Calculated properties

pristine (-111) facet of m-ZrO2, Zr atom (bonded to 4 N, and to 2 O of the surface) of intact adsorbed Zr(NMe2)4, 0.75 nm⁻² coverage | r2SCAN ΔSCF on r2SCAN+rVV10 geometries (remark: its lab check passed, but had no case like this; its calibration, in a metal, may not carry over; at best metastable, as a reacted form is lower; less sure for a transition metal in a compound) | Zr 3d5/2 core-level binding energy (CLBE, from the surface's pre-adsorption vacuum level, aligned to one measured peak) 185.65 eV